{"formula": "aqueous [Ag(NH3)2]⁺", "case": "linear, singlet", "xc": "ωB97M-V/SMD//B3LYP-D4 with no outer waters", "intrinsic atomic orbital (IAO) charge of the Ag atom [e]": 0.66, "⟨q_IAO(NH3)⟩ per ligand [e]": 0.17, "IAO charge on the most positive H [e]": 0.342}
{"formula": "[Ag(CN)4]³⁻(aq)", "case": "tetrahedral, singlet, ligand bound by 4 C; ligand, in any protonation state: cyanide", "xc": "ωB97M-V/SMD//B3LYP-D4 with no outer waters", "intrinsic atomic orbital (IAO) charge of the Ag atom [e]": 0.63, "average CN ligand charge (IAO) [e]": -0.91}
{"formula": "uncharged aqueous species [Ag(C5H7O2)(H2O)]", "case": "linear, singlet, ligand bound by 1 C; ligand, in any protonation state: acetylacetonate", "xc": "ωB97M-V/SMD//B3LYP-D4 with no outer waters", "intrinsic atomic orbital (IAO) charge of the Ag atom [e]": 0.72, "intrinsic atomic orbital charge on the acetylacetonate ligand [e]": -0.82, "intrinsic atomic orbital (IAO) charge of the aqua ligand [e]": 0.10, "IAO charge on the most positive H [e]": 0.437}